Computed values

Crystal, Symmetry, Functional, Result
ordered Hf0.5Ti0.5N, "P4/mmm, No. 123", PBEsol, formation energy from the elements -1.94 eV atom⁻¹
InGa2PAs2, "P3m1, No. 156", PET-OMAD-S (machine-learned potential), Hill-averaged shear modulus GH 32.37 GPa; E_Hill 82.87 GPa; single-crystal elastic constant C11 109.2 GPa; single-crystal elastic constant C12 40.18 GPa; single-crystal elastic constant C13 34.90 GPa; single-crystal elastic constant C33 127.2 GPa